First-principles data

formula; symmetry; system; method; remark; result
Sn2In2Ag2Au3; Imm2; (100)-plane biaxial strain: -2.25%; DFT (PBE); -; "density of states within about 0.2 eV of the Fermi level 0.363 states/eV per atom; energy relative to the unstrained cell 6.281 meV/atom; mean in-plane stress, positive in tension -1.915 GPa"
NiPdPtFe; Pmmm; -; DFT (PBE); -; "density of states within about 0.2 eV of the Fermi level 0.782 states/eV per atom; mean Fermi velocity 3.445 10⁵ m/s; spin polarisation near the Fermi level -52.91 %; largest spin moment on one atom 3.126 μB"
AlRu2Nb; Fm-3m; -; DFT (PBEsol); -; "density of states within about 0.2 eV of the Fermi level 0.080 states/eV per atom; shear modulus (Hill average) 126.1 GPa; Young's modulus (Hill average) 323.9 GPa; elastic constant C11 431.3 GPa; elastic constant C12 160.2 GPa; elastic constant C44 120.1 GPa"
NbHfO4; P-4m2; (001)-plane biaxial strain: +2%; DFT (PBE); doubtful: the average over energy may be far from the value at the Fermi level itself, and can even change the other way; density of states within about 0.2 eV of the Fermi level 0.659 states/eV per atom
CuGaInO4; R3m; -; SCAN; -; "density of states within about 0.2 eV of the Fermi level 0.079 states/eV per atom; spin polarisation near the Fermi level -88.48 %; largest spin moment on one atom 0.707 μB"
InCoNi; P6_3/mmc; pressurized to 16 GPa; DFT (PBE); -; "density of states within about 0.2 eV of the Fermi level 1.015 states/eV per atom; spin polarisation near the Fermi level -16.32 %"
Sn7Si3; Imm2; -; r2SCAN+SOC; -; density of states within about 0.2 eV of the Fermi level 0.481 states/eV per atom
MoZrC2; R-3m; -; DFT-LDA; -; "density of states within about 0.2 eV of the Fermi level 0.329 states/eV per atom; mean Fermi velocity 4.900 10⁵ m/s"
beryllium silicon nitride; P-6m2; -; PW91; -; density of states within about 0.2 eV of the Fermi level 0.122 states/eV per atom
TaVCSn; Pmm2; at 10 GPa; r2SCAN meta-GGA; -; density of states within about 0.2 eV of the Fermi level 0.467 states/eV per atom
CoPt2RuSi4; Pm; -; SCAN; -; "density of states within about 0.2 eV of the Fermi level 0.172 states/eV per atom; spin polarisation near the Fermi level 21.65 %; largest spin moment on one atom 0.273 μB"
BiPtDy; F-43m; (001)-plane biaxial strain: -0.75%; DFT (PBE); doubtful: the result may have an error that comes from the set-up or the analysis; "density of states within about 0.2 eV of the Fermi level 2.682 states/eV per atom; mean Fermi velocity 0.572 10⁵ m/s; spin polarisation near the Fermi level -91.43 %"
Au5Sr; P6/mmm; uniaxially strained by -1.5% along [0001]; PW91; -; density of states within about 0.2 eV of the Fermi level 0.385 states/eV per atom
Ga3NAs2; P3m1; -; PBE+D4; -; density of states within about 0.2 eV of the Fermi level 0.104 states/eV per atom
Ru3MoTi2Si3; Amm2; -; r2SCAN meta-GGA; -; density of states within about 0.2 eV of the Fermi level 0.699 states/eV per atom
V4CN3; P3m1; at 4.5 GPa; r2SCAN meta-GGA; -; density of states within about 0.2 eV of the Fermi level 0.638 states/eV per atom
W2IrPt; Pmm2; -; revTPSS; -; "density of states within about 0.2 eV of the Fermi level 0.464 states/eV per atom; mean Fermi velocity 5.502 10⁵ m/s"
L12 Co3Ti; -; -; PW91; doubtful; "density of states within about 0.2 eV of the Fermi level 1.021 states/eV per atom; mean Fermi velocity 2.630 10⁵ m/s; spin polarisation near the Fermi level -75.32 %; largest spin moment on one atom 1.093 μB"
AuAg3Sn4; P2/m; -; DFT (PBEsol); -; density of states within about 0.2 eV of the Fermi level 0.357 states/eV per atom
Nb2SnSrO6; P4/mmm; -; DFT-LDA; -; density of states within about 0.2 eV of the Fermi level 0.302 states/eV per atom
auricupride (Cu3Au); -; -; DFT (PBEsol); -; "density of states within about 0.2 eV of the Fermi level 0.256 states/eV per atom; Drude plasma energy (mean over directions) 7.271 eV; resistivity times mean free path, ρλ (mean over directions) 9.449 10⁻¹⁶ Ω m²"
Al2CuPtNi2; P-4m2; -; DFT (PBEsol); -; density of states within about 0.2 eV of the Fermi level 0.615 states/eV per atom
TaW2; Fmmm; +1.5% uniaxial strain along [010]; DFT (PBE); -; "density of states within about 0.2 eV of the Fermi level 0.459 states/eV per atom; mean Fermi velocity 7.480 10⁵ m/s; energy relative to the unstrained cell 2.830 meV/atom; uniaxial stress, positive in tension 3.778 GPa"
ScBN2; Pmm2; using the AlBN2 cell parameters; vdW-DF2; -; density of states within about 0.2 eV of the Fermi level 0.171 states/eV per atom
SnBiAuPd3; P3m1; -; LAK; -; density of states within about 0.2 eV of the Fermi level 0.469 states/eV per atom
Cu2Mg3O5; I4/mmm; -; TPSS; -; density of states within about 0.2 eV of the Fermi level 0.267 states/eV per atom
AgAu; P-6m2; -; DFT-LDA; doubtful; "density of states within about 0.2 eV of the Fermi level 0.285 states/eV per atom; energy relative to the CuPt type structure 13.26 meV/atom"
Au2ClI; Amm2; -; DFT-LDA; -; "density of states within about 0.2 eV of the Fermi level 0.165 states/eV per atom; mean Fermi velocity 4.222 10⁵ m/s"
PbAuNd; P6_3mc; using the NdAuSn cell parameters; DFT (PBEsol); -; "density of states within about 0.2 eV of the Fermi level 2.101 states/eV per atom; spin polarisation near the Fermi level 87.64 %; largest spin moment on one atom 3.070 μB"
AlFeLa2O6; Fm-3m; pressurized to 6 GPa; LAK; doubtful: the run may have ended in a false, metastable or unconverged electronic or spin state; "density of states within about 0.2 eV of the Fermi level 0.708 states/eV per atom; spin polarisation near the Fermi level -48.62 %; largest spin moment on one atom 2.238 μB"
AgIn; P-6m2; +3% biaxial strain in the (0001) plane; DFT (PBEsol); -; "density of states within about 0.2 eV of the Fermi level 0.306 states/eV per atom; mean Fermi velocity 11.35 10⁵ m/s; mean in-plane stress, positive in tension 2.348 GPa"
osbornite (titanium nitride); -; +3% (110) biaxial strain, out-of-plane dimension fixed; DFT (PBE); -; "density of states within about 0.2 eV of the Fermi level 0.461 states/eV per atom; mean Fermi velocity 6.513 10⁵ m/s; energy relative to the unstrained cell 33.90 meV/atom; mean in-plane stress, positive in tension 17.49 GPa"